Simulation summary

HISS predicts that the vacancy-N pair (V_Si–N_C) in 4H-silicon carbide [No. 186] (hk pair with h on the C sublattice and k on the Si sublattice, net magnetic moment 1 μB when the charge is -2 and 0 μB when it is -3) has a mass-weighted displacement ΔQ between the charge states (-2/-3) of 0.79 amu^½ Å and a largest displacement of an atom between the charge states (-2/-3) of 0.08 Å.